With RPBE ΔSCF on r2SCAN+rVV10 geometries, we obtain for a surface Ni atom (bonded to H, 6 Al and 4 Ni, and to Si of the adsorbate; level with the adsorbate-free surface's top heavy atom; one of 2 alike) beside intact adsorbed SiH3(NiPr2) on bare NiAl(110) (coverage 1.08 per nm²) (remark: its lab check passed, but had no case like this; partly dissociated, with a bond stretched by over 18%) a Ni 2p3/2 core-level binding energy relative to EF (calibrated against one experimental peak) of 853.27 eV and a Ni 2p3/2 BE shift from the substrate signal of 0.40 eV. Calculations on a surface Ni atom (bonded to 4 Si, and to Se of the adsorbate; 0.2 Å above the adsorbate-free surface's top heavy atom) beside intact adsorbed H2Se on pristine (010) facet of Pnma NiSi (smallest lattice constant b) (surface coverage 0.89 nm⁻²) with PBEsol ΔSCF on r2SCAN+rVV10 geometries (remark: its lab check passed, but had no case like this; the thin slab distorts; the surface is metastable, as it has a lower form; its calibration, in a metal, may not carry over; at best metastable, as a reacted form is lower) yield a Ni 2p3/2 core-level binding energy relative to EF (calibrated against one experimental peak) of 853.00 eV.